Formula & System & Functional & Remark & Bond length O-Si [Å] & Bond length O-Hf (to the adsorbate) [Å] \\
\hline
dried amorphous SiO2, with strained, exposed Si and 1.4 free OH per nm² & surface O atom (bonded to Si, and to Hf of the adsorbate; 0.3 Å below the adsorbate-free surface's top heavy atom; one of 2 alike) beside reacted Hf(OMe)4 (split into C3H9HfO3 (on O and Si) and CH3O (on Si)), coverage 0.69 per nm² & r²SCAN+rVV10 & one small patch, and a learned potential made the glass; the surface is metastable, as it has a lower form; other products may be lower & 1.58 & 2.03 \\